DFT results

DFT-PBEsol gives Nb1 Pd1 Sn1 [F-43m] (wavelength: 633, thickness: 10) a color coordinate b* of 4, a C*_ab of 5, a total solar absorptance of a smooth, flat surface of 49 %, a T_vis (daylight, 10 nm thick film) of 11 %, a width of the hyperbolic energy window of 0.00 eV and a polarization-dependent reflectance difference (633 nm) of 0 points.
r2SCAN+rVV10 predicts that Lu4ReTe2 [I4/mcm] (wavelength: 633, thickness: 10) has a color coordinate b* of 1, a C*_ab of 5, a total solar absorptance of a smooth, flat surface of 58 %, a T_vis (daylight, 10 nm thick film) of 35 %, a width of the hyperbolic energy window of 0.44 eV and a polarization-dependent reflectance difference (633 nm) of 6 points.
DFT-PBEsol predicts that Sb5 Te4 [C2/m] (wavelength: 633, thickness: 10) has a color coordinate b* of 0.00, a C*_ab of 0.00, a total solar absorptance of a smooth, flat surface of 24 %, a T_vis (daylight, 10 nm thick film) of 12 %, a width of the hyperbolic energy window of 0.67 eV and a polarization-dependent reflectance difference (633 nm) of 6 points.